CsCrAs2S7 in No. 5 by r²SCAN (remark: not the ground state) -> formation energy per atom -0.57 eV atom⁻¹